DFT results

We ran optB88-vdW//rev-vdW-DF2 on NH2N_ad → NH2_ad + N_ad on TiN(100) (mixed N and Ti termination) (remark: not checked against measurements) and found that its reaction energy E_rxn, non-interacting separate adsorbates is -0.34 eV.